vdW-DF3-opt2 gives Zn2Si2P3As in C2, #5 a heat of formation of -0.29 eV per atom.
r²SCAN gives CaMg2Ag4 in I4/mmm, #139 a heat of formation of -0.23 eV per atom.
r²SCAN predicts that RuCuAl in P4/nmm, #129 has a heat of formation of -0.31 eV per atom.
MS1 gives B2Al2N3As in Cmm2 a heat of formation of -0.35 eV per atom.
r²SCAN predicts that HfTi3Ge2C6 in P3m1, #156 has a heat of formation of -0.09 eV per atom.
PET-OMat-S (machine-learned potential) gives ordered MgSe0.5Te0.5 in I-42d, #122 a heat of formation of -1.06 eV per atom.
PBEsol gives YCuAl in P-62m a heat of formation of -0.47 eV per atom.
HSE06 gives Ca2Al2O5 in Fmmm, #69 a heat of formation of -3.10 eV per atom. Experiment gives Ca2Al2O5 (phase not stated) a formation enthalpy of -707 kcal/mol (298 K).
MACE-MPA-0 (machine-learned potential) predicts that Zr6PtPd in Pm-3, #200 has a heat of formation of -0.42 eV per atom.
r²SCAN gives V2H in C2/m a heat of formation of -0.18 eV per atom.
MACE-MPA-0 (machine-learned potential) predicts that Sc8Se7S5 in C2 has a heat of formation of -1.80 eV per atom.
r²SCAN gives LuPt2Al3 in P6/mmm, #191 a heat of formation of -1.05 eV per atom.
r²SCAN+SOC gives LaPtGe2As in I4mm a heat of formation of -0.77 eV per atom.
rVV10 gives CdNSe2S in P-1 a heat of formation of 0.17 eV per atom.
SevenNet-l3i5 (machine-learned potential) predicts that Ga2Al3P3N2 in R3m, #160 has a heat of formation of -0.45 eV per atom.
HSE06 predicts that Pt5Pb in Cmmm, #65 has a heat of formation of -0.12 eV per atom.
PET-OMat-S (machine-learned potential) gives MnFeZnAl3 in I4/mmm (remark: doubtful: it relaxed to a cell whose proportions differ from the given one's by over 8%) a heat of formation of -0.18 eV per atom.
LDA predicts that SnSbAs2 in Cm has a heat of formation of -0.03 eV per atom.
PBEsol gives ordered AlP0.125As0.875 in R3m, #160 a heat of formation of -0.45 eV per atom.
PET-OMat-S (machine-learned potential) gives Cd3HgZn2Te5Se in Cm, #8 a heat of formation of -0.43 eV per atom.
SCAN predicts that BaPbSe2 in P63/mmc has a heat of formation of -1.42 eV per atom.
r²SCAN+D3(BJ) predicts that Li2ZnCl4 in P-42m, #111 has a heat of formation of -1.81 eV per atom.
PET-MAD-S 1.6 (machine-learned potential) gives Cu2HgSnS2Te2 in Fmm2, #42 a heat of formation of -0.26 eV per atom.
r²SCAN-L predicts that NbV2In3 in C2/m, #12 has a heat of formation of 0.18 eV per atom.